Calculated properties

compound  symmetry  functional  ΔH_f [eV/atom]
LuSbTe3  R-3m  r2SCAN+rVV10  -0.80
Ti3Pd2CdO  Fd-3m  DFT-r2SCAN  -1.05
CaZn9Al2  I41/amd  DFT-r2SCAN  -0.16
Tl2LuSc5Te10  C2/m  DFT-HSE06  -1.30
Sc4TiN5  I4/m  DFT-r2SCAN  -2.13
GdYCu2O4  R-3m  DFT-r2SCAN  -2.54
Na2Sn2O3  I213  DFT-r2SCAN  -1.52
MnCd2In4Pb2  C2/m  DFT-r2SCAN  0.06